First-principles data

tetragonal PrNi₂Si₂ (space group I4/mmm, No. 139) by PET-OMat-S (machine-learned potential) -> frequency of the lowest Γ-point optical mode (negative values denote imaginary frequencies) 117.0 cm-1
tetragonal YLuAl₂O₆ (space group I4̄2m, No. 121) by PBEsol -> frequency of the lowest Γ-point optical mode (negative values denote imaginary frequencies) -190.3 cm-1
tetragonal YSc₂N₃ (space group P4/mmm, No. 123) by PET-MAD-S 1.6 (machine-learned potential) -> frequency of the lowest Γ-point optical mode (negative values denote imaginary frequencies) 111.5 cm-1
zinc-blende GaAs (space group F-43m), +1.6% uniaxial strain along [110] by bond-order (force field) -> frequency of the lowest Γ-point optical mode (negative values denote imaginary frequencies) 302.0 cm-1